DFT results

With r²SCAN, we obtain for Si substituting for P at the In core of the full 60° dislocation in InP (indium phosphide) [F-43m] (Burgers vector 1/2⟨110⟩, line along ⟨110⟩, glide plane (111), core structure: glide set, with a 5/7 ring and a single period, one defect per 16.7 Å of line) a distance from Si to its nearest atom (at the core, charge -1) of 2.57 Å, a Löwdin charge of Si (at the core, charge -1) of -0.26 e, a distance of its best site from the core's centre (charge -1) of 3.3 Å and an excess Voronoi volume of its best site in the clean core (charge -1) of 14.2 %.